Computed values

Compound & Symmetry & Functional & Remark & Heat of formation [eV/atom] \\
\hline
ZnCd$_3$STe$_3$ & No. 156 & PBEsol & - & -0.41 \\
LiScIrSb & F-43m & PBEsol & - & -0.81 \\
Ti2Zn2C & R-3m & HSE06 & doubtful: it includes the strain energy of another functional's geometry & -0.50 \\
Sc2CrN3 & I4/mmm & PBEsol & not the ground state & -1.50 \\
Sc$_2$Se$_3$ & No. 11 & PET-MAD-S 1.6+D3(BJ) (machine-learned potential) & - & -1.96 \\
Ti3S5Se & Cm & r²SCAN & doubtful: it includes the strain energy of another functional's geometry & -1.47 \\
SnMgCuAgTe$_4$ & No. 82 & MACE-MPA-0 (machine-learned potential) & - & -0.34 \\
RhTi$_2$ & No. 227 & RPA@PBEsol & doubtful: it includes the strain energy of another functional's geometry & 0.06 \\
Sn$_4$AuIr & No. 123 & rVV10 & - & -0.18 \\
AlIn$_2$P$_2$Sb & No. 156 & r²SCAN & - & -0.30 \\
Ba$_2$SCl$_2$ & No. 164 & PET-OMat-S+D3(BJ) (machine-learned potential) & - & -2.57 \\
SrBa$_2$NP & No. 123 & optPBE-vdW & - & -0.82 \\
GaPd$_8$ & No. 139 & optPBE-vdW & - & -0.21 \\
GaSc$_2$YO & No. 123 & r²SCAN & - & -1.60 \\
Sc3InO & Pm-3m & HSE06 & doubtful: it includes the strain energy of another functional's geometry & -1.52 \\
Cu$_2$ZnY$_3$ & No. 123 & HSE06 & - & -0.30 \\
AgPtTi & No. 129 & MACE-MPA-0 (machine-learned potential) & - & -0.54 \\
BiCu$_2$In & No. 59 & PBEsol & - & 0.06 \\
Ta2WC2Si & I4mm & r²SCAN & - & -0.18 \\
Ga$_3$Al$_2$N$_3$O$_3$ & No. 25 & MACE-MPA-0 (machine-learned potential) & - & -1.55 \\
GaAgCaTe$_3$ & No. 8 & r²SCAN & - & -0.72 \\
Ru$_{2}$PtCuAl$_{2}$ & C2 & HSE06 & - & -0.47 \\
La2CuAuZn4Ge2 & Amm2 & HSE06 & - & -0.58 \\
SrGeSSe & No. 123 & r²SCAN & - & -1.14 \\